1. Zn₃ZrTi₂N₆ in Pna2₁, orthorhombic: r2SCANh computed smallest direct band-gap energy Eg,dir 3.89 eV, computed band gap with SOC 3.44 eV, density ρ 5.20 g/cm³, energy relative to competing phases 23 meV atom⁻¹